Calculated properties

| Formula | Space group | Case | Theory | Result |
|---|---|---|---|---|
| rhombohedral perovskite LAO | - | Pt substituting for La (PtLa) | DD-RSH-CAM | nearest-neighbor Pt-O distance (charge state -1) 2.08 Å; Pt off-site displacement, q = -1 0.79 Å; nearest-neighbor Pt-O distance (charge state -2) 2.25 Å; Pt off-site displacement, q = -2 0.51 Å; nearest-neighbor Pt-O distance (charge state -3) 2.65 Å; Pt off-site displacement, q = -3 0.06 Å |
| HfZrO4 | P-1 | Pt on Hf's site, an ordered alloy | DD-RSH-CAM | nearest-neighbor Pt-O distance (charge state -2) 1.96 Å; Pt off-site displacement, q = -2 0.85 Å; nearest-neighbor Pt-O distance (charge state -4) 1.91 Å; Pt off-site displacement, q = -4 1.42 Å |